First-principles data

SnAuLi [P63/mmc, hexagonal], (10-10)-oriented surface, slab thickness = 12.3 Å by DFT-PBE → average nearest-neighbor distance ⟨d_NN⟩ 2.823 Å, z_max − z_min of the slab's atomic positions 11.06 Å, shortest interatomic distance d_min 2.678 Å
VOBr [Pmmn, orthorhombic], isolated sheet, thickness of 2 layers by PBE+D3(BJ) → average nearest-neighbor distance ⟨d_NN⟩ 2.135 Å, thickness t measured between outermost atomic centres 13.81 Å, mean layer spacing 8.348 Å
YIn2N3 [Immm], (001) surface, 10.0 Å film by DFT-PBE → average nearest-neighbor distance ⟨d_NN⟩ 2.276 Å, z_max − z_min of the slab's atomic positions 8.251 Å, shortest interatomic distance d_min 2.249 Å
NbTaN2 [P-6m2, hexagonal], (11-20)-oriented surface, slab thickness = 7.4 Å by DFT-PBE → average nearest-neighbor distance ⟨d_NN⟩ 2.106 Å, z_max − z_min of the slab's atomic positions 5.919 Å, shortest interatomic distance d_min 2.014 Å